Cr2Al3Cu5O10 [C2/m] | r2SCAN+U | G-modulus 71 GPa | E 188 GPa